At the RPBE ΔSCF on r2SCAN+rVV10 geometries level, a C atom (bonded to 3 H and Si; one of 3 alike) of intact adsorbed SiMe3(OMe) on NiSi(010) (clean surface, Pnma indexing, b = shortest axis) (adsorption density 0.89 nm⁻²) (remark: its lab check passed, but had no case like this; the thin slab distorts; the surface is metastable, as it has a lower form) shows a C 1s binding energy (referenced to the Fermi level, calibrated to one measured line) of 284.59 eV. At the r2SCAN level, an O atom (bonded to 3 In and 1 Zn at 1.94 to 2.32 Å) in amorphous multicomponent oxide with In, Ga and Zn cations in a mole ratio of 2:1:3 (no defects, quench #1) (remark: such values missed their lab check; a learned potential made the glass; the sign means little, as η is near 1) shows a ¹⁷O quadrupole coupling constant (C_Q) of 2.16 MHz and a η (EFG) of 0.96. At the r2SCAN with HSE06 band edges level, F in an interstitial position (F(i)) in cubic STO (remark: a lower state may be missing) shows a maximum stable charge state of 1 e and a lowest value of q among the stable charge states of -1 e. According to r2SCAN-D4//ωB97X-D3(BJ), the bimolecular gas-phase exchange TiI4 + SiCl4 → TiClI3 + SiCl3I (remark: not checked against measurements) has an enthalpy of the singlet transition state relative to the separated reactants at 298 K of 126.7 kJ/mol. At the optB86b-vdW on r2SCAN geometries level, Ti on Al's site in RuAl in Pm-3m (rich limits set by the pure elements or spontaneous vacancies, ignoring other compounds) (remark: not checked against measurements) shows a Ti impurity formation energy in the Ru-rich limit, referenced to bulk Ti of -1.88 eV and a Ti impurity formation energy in the Al-rich limit, referenced to bulk Ti of -0.62 eV. According to DD-PBE0, a-In-Ga-Zn-O (In:Ga:Zn = 3:1:1) containing an H_i defect (realization no. 2 of the 168-atom cell, electron chemical potential at the CBM, atomic reference ½H2) (remark: a learned potential made the glass; the activation energy is too high, to judge by measurements; the highest saddle's energy is only estimated) has an E_f + Em (lowest formation energy, long-range migration barrier), q = +1 of 0.45 eV. According to DD-PBE0 on HSE06 geometries, the vacancy-H pair (V(Si)–H(i)) in zincblende Si0.5Ge0.5 in F-43m, No. 216 (an ordered alloy, charge 0, spin 1/2, about Cs symmetry, nucleus: Si with 4 Ge at 2.40 to 2.41 Å, 6.08 Å from the atom with the most spin, mean of 2 alike) has a Voronoi spin population of the atom of 0.019 electrons. According to r2SCAN, Ni solute at the bcc W Σ7 (321)[-111] STGB (dopant on W site, 2.66 dopant atoms/nm²) (remark: the solute changed the boundary's structure) has a shortest Ni–W interatomic distance of 2.44 Å, a QTAIM (Bader) atomic charge of the Ni solute of -0.57 e and a GB expansion along the plane normal, referenced to the clean GB of -0.22 Å. At the r2SCAN on r2SCAN+rVV10 geometries level, a C atom (in CHF2; bonded to H and 2 F, and to C of the surface) of reacted CF2 (turned into CHF2 (with H from the slab, on C)) on amorphous SiO2 with a surface Si-CH3 density of 4.1 nm⁻² (adsorption density 0.69 nm⁻²) (remark: one small patch, and a learned potential made the glass; other products may be lower) shows a ground-state Bader charge of C of 1.13 e, a Bader charge on C in the core-hole state, including the charge of the hole of 0.20 e and a number of electrons gained by the adsorbate on core-hole formation from Bader analysis, which overestimates the charge transfer of 0.62. According to PBE0-D3(BJ)/SMD//B3LYP-D4, the aqueous cleavage of the Ge-Ge bond of GeH2(GeH3)-GeH3 (a cluster model of germanium) by HF with acetic acid (adduct-free direct pathway, 1 M etchant as a preformed complex, 3 added explicit waters) (remark: this method missed its lab check; ωB97M-V's barriers for Ge and SiGe are far above those from measured etch rates) has an activation free energy at 25 °C (largest rise from the reactants or any earlier minimum) of 160.1 kJ/mol and a log10 of the Eyring rate constant per bond (s⁻¹) at 25 °C and 1 M preassociated etchant of -15.2. According to rev-vdW-DF2//r2SCAN+rVV10, SiMe3(NMe2) adsorbed on chlorinated monoclinic HfO2(-111), with 2.3 terminal Cl and 6.9 bridging Cl per nm² (associative (non-dissociative) adsorption at 0.76 nm⁻²) (remark: not checked against measurements) has an electronic adsorption energy ΔE_ads, exothermic negative of -0.46 eV. According to harmonic transition-state theory on RPBE//rev-vdW-DF2, the reaction Al(CH3)Cl2* → AlCl2* + CH3* on Al-terminated Al3Ti(110) has a log₁₀ of the forward rate constant kf (s⁻¹) at 200 °C of 8.3, a log₁₀ of the forward rate constant kf (s⁻¹) at 300 °C of 9.0, a log₁₀ of the forward rate constant kf (s⁻¹) at 400 °C of 9.5, a log₁₀(k_−1/s⁻¹), reverse step, per site with θ = 1 for each reacting adsorbate, T = 300 °C of 10.6 and a common logarithm of the reaction probability per molecule striking the surface from the gas at 300 °C of -0.5.